Simulation summary

Q: What does r2SCAN ΔSCF on HSE06 geometries give for a Si atom (bonded to 4 O at 1.59 to 1.71 Å; 2.1 Å from the defect's centre; 1.7 Å into the amorphous SiO2 from the interface) at an O vacancy (charge +2; 0.3 Å into the amorphous Hf0.5Zr0.5O2 from the interface) in a stack of amorphous Hf0.5Zr0.5O2 on amorphous SiO2 (remark: atoms' shifts narrowly missed their lab check; one small model of the interface; includes a wider rearrangement of the stack; atoms move off their sites; the frozen core made Si's shifts 12% too large in test molecules)?
A: The Si 2p core-level shift with respect to the mean binding energy in the interior of a-SiO2 without the defect is 1.42 eV.

Q: What does HSE06 ΔSCF give for a Si atom (bonded to 1 H at 1.47 Å and 3 O at 1.63 to 1.65 Å; 1.6 Å from the defect's centre; 2.6 Å into the amorphous SiO2 from the interface) at an O dangling bond (backed by one Si) (charge +1; 4.2 Å into the amorphous SiO2 from the interface) in a stack of Si(111)–SiO2 interface (remark: atoms' shifts narrowly missed their lab check; one small model of the interface; atoms move off their sites; the defect has rebonded away from its first site; the frozen core made Si's shifts 12% too large in test molecules; includes this model's interface dipole; not converged with the cell's size)?
A: The ΔBE(Si 2p) vs. the interior mean of defect-free Si is 3.76 eV.

Task: estimate the r2SCAN ΔSCF on HSE06 geometries result for a Si atom (bonded to 4 O at 1.58 to 1.79 Å; 2.3 Å from the defect's centre; 6.2 Å into the amorphous SiO2 from the other interface) at an O vacancy (charge +2; 6.2 Å into the amorphous SiO2 from the interface) in a stack of layer of (001)-oriented m-HfO2 with an amorphous SiO2 underlayer (remark: atoms' shifts narrowly missed their lab check; one small model of the interface; includes a wider rearrangement of the stack; not converged with the cell's size; the frozen core made Si's shifts 12% too large in test molecules).
Answer: change in the same atom's Si 2p binding energy on introducing the defect 1.74 eV

Task: estimate the r2SCAN ΔSCF on HSE06 geometries result for a Si atom (bonded to 2 O at 1.64 to 1.67 Å, 1 N at 1.73 Å and 1 Si at 2.42 Å; 1.5 Å from the defect's centre; 1.5 Å into the amorphous Si4O5N2 from the interface) at an N vacancy (charge 0; spin moment 1 μB; 0.4 Å into the amorphous Si4O5N2 from the interface) in a stack of Si(001)–Si4O5N2 interface (remark: atoms' shifts narrowly missed their lab check; one small model of the interface; the mean of any spin-split line; the frozen core made Si's shifts 12% too large in test molecules; includes this model's interface dipole).
Answer: ΔBE(Si 2p) vs. the interior mean of defect-free Si 2.59 eV

Task: estimate the HSE06 ΔSCF result for a Si atom (bonded to 2 O at 1.74 to 1.96 Å, 2 C at 1.93 to 1.99 Å and 1 Si at 2.38 Å; 1.7 Å from the defect's centre; 0.5 Å into the 4H-SiC from the interface) at a C vacancy (charge 0; 0.8 Å into the 4H-SiC from the interface) in a stack of SiO2 on (11-20) 4H-SiC (remark: atoms' shifts narrowly missed their lab check; one small model of the interface; atoms move off their sites; the frozen core made Si's shifts 12% too large in test molecules).
Answer: Si 2p core-level shift (CLS) referenced to the average binding energy inside the 4H-SiC with the defect absent 0.70 eV